Simulation summary

| Compound | Symmetry | Case | Method | Remark | Result |
|---|---|---|---|---|---|
| RhTe₂ | Pnnm | +1% uniaxial strain along [010] | DFT-PBE | doubtful: the average over energy may be far from the value at the Fermi level itself, and can even change the other way | electronic density of states near the Fermi level (within about 0.2 eV) 0.777 states/eV per atom |
| Ba₂TiNbO₆ | P4/mmm | - | DFT-PBE | - | electronic density of states near the Fermi level (within about 0.2 eV) 0.222 states/eV per atom |
| TiTaCN | R3m | at 4 GPa | DFT-PBE | - | electronic density of states near the Fermi level (within about 0.2 eV) 0.315 states/eV per atom; average Fermi velocity 7.078 10⁵ m/s |
| ordered PtS₀.₅Se₁.₅ | P3m1 | +2.4% uniaxial strain along [11-20] | PBE+D3(BJ) | doubtful | electronic density of states near the Fermi level (within about 0.2 eV) 0.207 states/eV per atom |